Computed values

silicon (111) surface with one Si–H bond per top-layer atom, reaction Si-H* + InMe3 → Si-InMe2* + CH4 (ligand exchange on a hydrogen-ended surface), 1.15 nm² cell
functional: HSE06-D3(BJ)//r²SCAN+rVV10
remark: its k-points omit Γ, so the gap may be too wide
energy of the slab's lowest unoccupied state relative to the vacuum level after reaction and removal of any gas-phase product: -3.23 eV